Calculated properties

With transition-state theory on rev-vdW-DF2//r2SCAN+rVV10, we obtain for the reaction Si3H8(g) → SiH(SiH3)2* + H* (dissociative adsorption; SiH(SiH3)2 goes to the Ge atom and H to the Si atom) at the two atoms of one dimer (bare Si and bare Ge) on adsorbate-free Si(001)-(2×1) (periodic surface cell, 2.36 nm²) (remark: r2SCAN+rVV10 missed its lab check on barriers) a log10 of the number of barrier crossings per second per free site from the gas at 1 Torr, 400 °C of 2.7, a log10 of the number of barrier crossings per second per free site from the gas at 1 Torr, 600 °C of 2.1, a log10 of the number of barrier crossings per second per free site from the gas at 1 Torr, 800 °C of 1.7, a log10 of the number of barrier crossings per second per free site from the gas at 1 Torr, 1000 °C of 1.5, a log10 k_ads→TS (k in s⁻¹) at 400 °C of 8.9 and a log10 k_ads→TS (k in s⁻¹) at 600 °C of 9.5. With transition-state theory on HSE06-D3(BJ)//r2SCAN+rVV10 with a ωB97M-V cluster correction, we obtain for the etch step (*O)SiF3 + CF4(g) → *OCF3 + SiF4(g) (CF4 breaking the last Si-O back bond; once the site has reacted with 2 HF) on α-cristobalite SiO2(101) with a surface fluorine density of 4.9 nm⁻² (supercell cross-section 1.63 nm²) (remark: r2SCAN+rVV10 missed its lab check on barriers) a decadic logarithm of the barrier-crossing frequency per vacant site in s⁻¹ from the gas at 1 Torr and 25 °C of -60.8, a decadic logarithm of the barrier-crossing frequency per vacant site in s⁻¹ from the gas at 1 Torr and 250 °C of -34.2, a decadic logarithm of the barrier-crossing frequency per vacant site in s⁻¹ from the gas at 1 Torr and 600 °C of -19.9 and a log10 of the elementary-step rate constant in s⁻¹ from the adsorbed state at T = 25 °C of -51.4. With transition-state theory on RPBE//r2SCAN+rVV10, we obtain for the etch step (*N)2SiF2 + H2S(g) → (*N)SiF2(SH) + *NH (H2S breaking the Si-N back bond; once the site has reacted with 1 HF; the site also has a dative bond to *NH2) on β-Si3N4(0001) with 6.0 NH2 and 6.0 NH per nm² (1.50 nm² cell) (remark: r2SCAN+rVV10 missed its lab check on barriers) a decadic logarithm of the barrier-crossing frequency per vacant site in s⁻¹ from the gas at 1 Torr and 25 °C of -54.7, a decadic logarithm of the barrier-crossing frequency per vacant site in s⁻¹ from the gas at 1 Torr and 250 °C of -30.5 and a decadic logarithm of the barrier-crossing frequency per vacant site in s⁻¹ from the gas at 1 Torr and 600 °C of -17.5. With transition-state theory on rev-vdW-DF2//r2SCAN+rVV10, we obtain for the etch step (*NH)2(*O)SiF + HF(g) → (*NH)(*O)SiF2 + *NH2 (HF breaking the Si-N back bond) on amorphous Si2N2O with 1.7 NH2, 3.4 OH and 3.4 NH per nm² (at the Si that starts bonded to F at 1.59, O at 1.64, N at 1.69 and N at 1.71 Å, whose 1.71 Å bond breaks, 1.18 nm² cell) (remark: r2SCAN+rVV10 missed its lab check on barriers; its edge-sharing tetrahedra may be unusually reactive; one patch of a glass that a learned potential made; one site of one small amorphous model; the surface is metastable, as it has a lower form) a decadic logarithm of the barrier-crossing frequency per vacant site in s⁻¹ from the gas at 1 Torr and 250 °C of -0.7, a decadic logarithm of the barrier-crossing frequency per vacant site in s⁻¹ from the gas at 1 Torr and 600 °C of 0.5, a log10 of the elementary-step rate constant in s⁻¹ from the adsorbed state at T = 25 °C of -2.9, a log10 of the elementary-step rate constant in s⁻¹ from the adsorbed state at T = 250 °C of 3.5 and a log10 of the elementary-step rate constant in s⁻¹ from the adsorbed state at T = 600 °C of 6.9. Calculations on the reaction SiH4(g) + Cl* → H* + SiH3Cl(g) (exchange with a surface group; the two bonds swap partners) at a surface Si atom on Cl-covered Si(001)-(2×1) whose reaction site has one C atom directly underneath (periodic surface cell, 2.36 nm²) with transition-state theory on rev-vdW-DF2//r2SCAN+rVV10 (remark: not checked against measurements) yield a log10 of the number of barrier crossings per second per free site from the gas at 1 Torr, 400 °C of -7.7, a log10 of the number of barrier crossings per second per free site from the gas at 1 Torr, 600 °C of -5.3, a log10 of the number of barrier crossings per second per free site from the gas at 1 Torr, 800 °C of -3.7 and a log10 of the number of barrier crossings per second per free site from the gas at 1 Torr, 1000 °C of -2.7. Calculations on the reaction SiHCl3(g) → SiHCl2* + Cl* (dissociative adsorption; SiHCl2 goes to the As atom and Cl to the Si atom) at the two atoms of one dimer (bare Si and bare As) on otherwise hydrogen-terminated Si(001) 2x1 surface (periodic surface cell, 2.36 nm²) with transition-state theory on RPBE//r2SCAN+rVV10 (remark: r2SCAN+rVV10 missed its lab check on barriers) yield a log10 of the number of barrier crossings per second per free site from the gas at 1 Torr, 400 °C of -9.7, a log10 of the number of barrier crossings per second per free site from the gas at 1 Torr, 600 °C of -7.1, a log10 of the number of barrier crossings per second per free site from the gas at 1 Torr, 800 °C of -5.4 and a log10 of the number of barrier crossings per second per free site from the gas at 1 Torr, 1000 °C of -4.3. Calculations on the etch step (*Si)(*SiH)2SiH + CF2(g) → (*SiH)2SiH-CF2-*Si (CF2 inserting into the Si-Si back bond) on H-terminated Si(110) (one H per surface Si atom) (supercell cross-section 1.25 nm²) with transition-state theory on rev-vdW-DF2//r2SCAN+rVV10 (remark: r2SCAN+rVV10 missed its lab check on barriers) yield a decadic logarithm of the barrier-crossing frequency per vacant site in s⁻¹ from the gas at 1 Torr and 25 °C of -20.0, a decadic logarithm of the barrier-crossing frequency per vacant site in s⁻¹ from the gas at 1 Torr and 250 °C of -10.9, a decadic logarithm of the barrier-crossing frequency per vacant site in s⁻¹ from the gas at 1 Torr and 600 °C of -5.9 and a log10 of the elementary-step rate constant in s⁻¹ from the adsorbed state at T = 25 °C of -12.2. With transition-state theory on RPBE//r2SCAN+rVV10, we obtain for the ligand transfer O* + SOCl2 → O-SOCl* + Cl*, which hands Cl to a top Y atom (originally bonded to 5 O) on bare bixbyite Y2O3(111) (1.94 nm² cell) (remark: not checked against measurements; a lower path may exist) a common logarithm of the reaction frequency per free site in s⁻¹ at 350 °C, gas supplied at 1 Torr of -1.9, a log10 k_ads→TS (s⁻¹) at 150 °C, adsorbed state as reactant of 5.6, a log10 k_ads→TS (s⁻¹) at 250 °C, adsorbed state as reactant of 6.9 and a log10 k_ads→TS (s⁻¹) at 350 °C, adsorbed state as reactant of 7.7. With transition-state theory on rev-vdW-DF2//r2SCAN+rVV10, we obtain for the reaction GeH4(g) + H* → GeH3* + H2(g) (exchange with a surface group; the molecule's H atom bonds to the surface group's H atom, and the rest of the molecule stays on the surface) at a surface Al atom on H-terminated AlN(0001) (fractional H surface coverage 0.75, slab supercell with 1.00 nm² surface area per side) (remark: not checked against measurements) a log10 of the number of barrier crossings per second per free site from the gas at 1 Torr, 1100 °C of 2.9, a log10 of the number of barrier crossings per second per free site from the gas at 1 Torr, 1350 °C of 3.0, a log10 of the number of barrier crossings per second per free site from the gas at 1 Torr, 1600 °C of 3.1, a log10 k_ads→TS (k in s⁻¹) at 1100 °C of 8.7, a log10 k_ads→TS (k in s⁻¹) at 1350 °C of 9.2 and a log10 k_ads→TS (k in s⁻¹) at 1600 °C of 9.6. With transition-state theory on HSE06-D3(BJ)//r2SCAN+rVV10 with a ωB97M-V cluster correction, we obtain for the reaction H(g) + H* → H2(g) (abstraction by a radical) at a surface C atom on H-covered diamond(111) (periodic surface cell, 0.88 nm²) (remark: r2SCAN+rVV10 missed its lab check on barriers) a log10 of the number of barrier crossings per second per free site from the gas at 1 Torr, 700 °C of 4.3, a log10 of the number of barrier crossings per second per free site from the gas at 1 Torr, 900 °C of 4.6 and a log10 of the number of barrier crossings per second per free site from the gas at 1 Torr, 1100 °C of 4.7. Calculations on the reaction B(CH3)3(g) → B(CH3)2* + CH3* (dissociative adsorption) at the two atoms of one dimer (bare Ge and bare Ge) on otherwise hydrogen-terminated Ge(001) 2x1 surface (periodic surface cell, 2.56 nm²) with transition-state theory on HSE06-D3(BJ)//r2SCAN+rVV10 (remark: r2SCAN+rVV10 missed its lab check on barriers) yield a log10 of the number of barrier crossings per second per free site from the gas at 1 Torr, 300 °C of -0.1, a log10 of the number of barrier crossings per second per free site from the gas at 1 Torr, 400 °C of -0.1, a log10 of the number of barrier crossings per second per free site from the gas at 1 Torr, 500 °C of 0.0, a log10 k_ads→TS (k in s⁻¹) at 300 °C of 6.5, a log10 k_ads→TS (k in s⁻¹) at 400 °C of 7.1 and a log10 k_ads→TS (k in s⁻¹) at 500 °C of 7.5. With transition-state theory on RPBE//r2SCAN+rVV10, we obtain for the reaction SiH2Cl2(g) → SiH2Cl* + Cl* (dissociative adsorption) at the two atoms of one dimer (bare Si and bare Si) on hydrogen-covered Si0.75Ge0.25 (001) surface with 2×1 periodicity, apart from the reaction site (periodic surface cell, 2.41 nm²) (remark: r2SCAN+rVV10 missed its lab check on barriers; one random arrangement of the alloy) a log10 of the number of barrier crossings per second per free site from the gas at 1 Torr, 400 °C of -0.9, a log10 of the number of barrier crossings per second per free site from the gas at 1 Torr, 600 °C of -0.3, a log10 of the number of barrier crossings per second per free site from the gas at 1 Torr, 800 °C of 0.1 and a log10 of the number of barrier crossings per second per free site from the gas at 1 Torr, 1000 °C of 0.4.